crystal; case; method; remark; C–N bond length at the defect [Å]
2H-aluminum nitride; defect pair of a C substitutional on N and an Y substitutional on Al (C_N–Y_Al), C1-symmetric defect with net charge +3; RPBE at r²SCAN's lattice; the structure may be metastable in r2SCAN; 1.411